DFT results

- Co native oxide surface model: wurtzite CoO(0001), 5.7 OH/nm², all bridging, reaction Mo(PhEt)2 → Mo(PhEt)* + PhEt (Mo(PhEt)2 = bis(ethylbenzene)molybdenum), in-plane cell area 1.40 nm², pressure of the gas 10 Pa: transition-state theory on r2SCAN+rVV10 (remark: this method missed its lab check on sticking probabilities; a lower path may exist) log10 of the net rate per site in s⁻¹ at 150 °C, for this reaction in the absence of competing ones -0.2, log10 of the net rate per site in s⁻¹ at 250 °C, for this reaction in the absence of competing ones -0.4, log10 of the net rate per site in s⁻¹ at 350 °C, for this reaction in the absence of competing ones -0.5, log10 of the net rate per site in s⁻¹ at 450 °C, for this reaction in the absence of competing ones -0.6
- amorphous HfO2 with 6.7 OH/nm², acetone adsorbed, slab cell with a surface area of 1.19 nm²: rev-vdW-DF2//r2SCAN+rVV10 (remark: not checked against measurements; one patch of a glass that a learned potential made) molecular adsorption energy, E(surface + molecule) − E(surface) − E(molecule) -0.89 eV